- Zn₄Sc₃Si₂ in P6̄2m, #189, (101̄0) facet, 16.7 Å film: HSE06 theoretical electronic band gap 0.00 eV
- GaCo₄Mn₃ in I4/mmm, #139, (100) facet, 4.0 Å film: r2SCAN work function 4.18 eV